DFT results

Calculations on a neutral Pd interstitial in Y₄Pd₃Cu (space group No. 25) (supercell size: 32 atoms, reference: pure elements) with OFR2 (remark: doubtful: it includes the strain energy of another functional's geometry) yield a formation energy E_f of -0.25 eV.